Calculated properties

Crystal; Space group; System; Functional; Remark; Result
Ti3Pt2NiSi3; Imm2, orthorhombic; Ti_Pt[0], 36-atom host supercell; LC-ωPBE; -; "calculated width of the largest electronic gap close to E_F 0.885 eV; calculated ε(lowest unoccupied) − ε(highest occupied) 0.885 eV; total magnetic moment per cell 4 Bohr magnetons; largest single-site spin moment (m_max) 1.352 Bohr magnetons"
titanium(III) chloride (TiCl3); C2/c, monoclinic; -; HSE12s; -; largest single-site spin moment (m_max) 0.867 Bohr magnetons
Ba3ScPb2O9; P-3m1, trigonal; v_Pb[0], 30-atom host supercell, chemical potentials taken from the elemental phases; LAK; doubtful: it includes the strain energy of another functional's geometry; defect formation enthalpy ΔH_f 10.04 eV
TaW3Mo2N6; P3m1, trigonal; -; hybrid DFT (HSE06); -; density of states within about 0.4 eV of the Fermi energy 0.537 states/eV per atom